Simulation summary

GaAl4PSb4 (space group Cm), neutral Al-on-Sb antisite (next to 3 Al and 1 Ga), 30-atom cell; DFT-LDA; net spin magnetisation per cell: 0.001 μ_B; largest atomic spin magnetic moment: 0.000 μ_B
ZrSe2I2, P substituting for Se (site 1 of 2) in a sheet, 1 in 12; r2SCAN meta-GGA; net spin magnetisation per cell: 1 μ_B; largest atomic spin magnetic moment: 0.191 μ_B
rock-salt AlN, substitutional gold impurity at the aluminum site, on 1 of 16 sublattice sites; DFT (PBEsol); net spin magnetisation per cell: 2 μ_B; largest atomic spin magnetic moment: 0.743 μ_B
As2BaGeO8 (space group C2/m, No. 12), neutral arsenic vacancy, 36-atom simulation cell; DFT (PBEsol); net spin magnetisation per cell: 1 μ_B; largest atomic spin magnetic moment: 0.515 μ_B
MnB2SnO6 (space group R-3), neutral Sn vacancy, 40-atom cell; mTASK; net spin magnetisation per cell: 16 μ_B; largest atomic spin magnetic moment: 4.249 μ_B
InAl3PAs3 (space group P3m1), neutral As vacancy (site 2 of 3), 32-atom cell; SCAN+rVV10 (remark: doubtful: the moment doesn't fit the electron count, so bands are partly filled on this k-mesh); net spin magnetisation per cell: 0.796 μ_B; largest atomic spin magnetic moment: 0.056 μ_B
In3AlAs4 (space group Cm), Ti substituting for Al (site 2 of 2), 1 in 6; r2SCAN meta-GGA; net spin magnetisation per cell: 1 μ_B; largest atomic spin magnetic moment: 0.879 μ_B
I6SnSr2 (space group R-3m, No. 166), substitutional indium impurity at the tin site, on 1 of 4 sublattice sites; DFT-LDA (remark: doubtful: the moment doesn't fit the electron count, so bands are partly filled on this k-mesh); net spin magnetisation per cell: 0.558 μ_B; largest atomic spin magnetic moment: 0.177 μ_B
I2RbTl (space group R-3m, No. 166), substitutional cadmium impurity at the thallium site, on 1 of 7 sublattice sites; vdW-DF-cx; net spin magnetisation per cell: 1 μ_B; largest atomic spin magnetic moment: 0.491 μ_B
AlCuSe2 (space group P42/m, No. 84), neutral aluminum-on-selenium antisite, 32-atom simulation cell; DFT (PBEsol); net spin magnetisation per cell: 1 μ_B; largest atomic spin magnetic moment: 0.082 μ_B
In3N8Sc4Y (space group Cm, No. 8), substitutional carbon impurity at the nitrogen site (site 7 of 8), on 1 of 16 sublattice sites; r2SCAN meta-GGA; net spin magnetisation per cell: 1 μ_B; largest atomic spin magnetic moment: 0.433 μ_B
AlNb2O8Sc (space group Cm, No. 8), neutral oxygen vacancy (site 3 of 8), 36-atom simulation cell; r2SCAN meta-GGA; net spin magnetisation per cell: 2 μ_B